Computed values

formula; system; theory; average Bader charge of Si [e]; average Bader charge of Hf [e]; average Bader charge of Ti [e]; average Bader charge of O [e]
antipolar orthorhombic (Pbca) HfO2 co-doped with 3.12 cat.% Si and 3.12 cat.% Ti; zero stress, one Hf30SiTiO64 special quasirandom structure (SQS); r2SCAN+rVV10; 3.27; 2.73; 2.35; -1.37